Calculated properties

crystal	symmetry	case	functional	calculated direct band gap [eV]
ordered Ge0.25Si0.75O2	C2	+0.8% biaxial strain in the (001) plane	HSE06@PBE	6.714